Computed values

- HI* dissociation into H* and I* on CH3-covered Ru(0001) (CH3 coverage 6.9 nm⁻²), A = 1.02 nm²: rev-vdW-DF2 (remark: the saddle has no imaginary mode on a rigid slab; the saddle is mainly another motion than the bond's breaking) I-H distance in the transition state (breaking bond) 1.71 Å, net Bader charge on the adsorbate in the transition state 0.12 e, zero-point correction to the forward barrier -0.01 eV